Computed values

With AM05, we obtain for Al5As2P3 [C2] a volume of 21 Å^3/atom.

Calculations on Ga5Sn [Cmmm] with PET-OMAD-S (machine-learned potential) yield a compression modulus of 52 GPa.

Calculations on CdNaSb [P4/nmm] (lattice parameters set to NaMgSb values) with DFT-r2SCAN yield a mean NN distance of 3.027 angstrom and a Cd-site bond length averaged over the 4 nearest neighbours of 2.955 angstrom.

With DFT-PBEsol, we obtain for Ru2AgGa4 [I4/mmm] an elastic constant C33 of 254.3 GPa, an elastic constant C44 of 75.58 GPa and a νH of 0.350.